Simulation summary

Bi3Fe4O12Y (space group Pm) was studied in r2SCAN+U, where its crystal density equals 7.92 g/cc and its decomposition energy ΔEd (compound minus competing phases) equals 19 meV per atom.

Within r2SCAN+U, Cd2Cr2O5 (space group C2/m) is found to have a crystal density of 6.45 g/cc and a decomposition energy ΔEd (compound minus competing phases) of 97 meV per atom.

Within r2SCAN, Ni16Si7Y6 (space group Fm-3m) is found to have a crystal density of 6.94 g/cc, a decomposition energy ΔEd (compound minus competing phases) of 29 meV per atom, a cohesive energy per atom of 5.21 eV per atom and a density of states at the Fermi level of 0.69 per eV per atom.

AgLiS (space group Fddd) was studied in r2SCAN+rVV10, where its crystal density equals 4.70 g/cc, its decomposition energy ΔEd (compound minus competing phases) equals 33 meV per atom and its cohesive energy per atom equals 3.40 eV per atom.

Within r2SCAN, Cr2Na5Nb3O10 (space group P3m1) is found to have a crystal density of 5.15 g/cc, a decomposition energy ΔEd (compound minus competing phases) of 6 meV per atom and a cohesive energy per atom of 5.39 eV per atom.

BaMnO8Se2 (space group P321) was studied in r2SCAN, where its crystal density equals 4.18 g/cc, its decomposition energy ΔEd (compound minus competing phases) equals 132 meV per atom and its cohesive energy per atom equals 4.26 eV per atom.

Within r2SCAN, BaKO4Ru (space group P4/nmm) is found to have a crystal density of 5.44 g/cc, a decomposition energy ΔEd (compound minus competing phases) of 18 meV per atom and a cohesive energy per atom of 4.84 eV per atom.

Within PBE, B2Co3Hf (space group P6/mmm) is found to have a crystal density of 10.17 g/cc, a decomposition energy ΔEd (compound minus competing phases) of 15 meV per atom, a cohesive energy per atom of 6.24 eV per atom and a density of states at the Fermi level of 0.43 per eV per atom.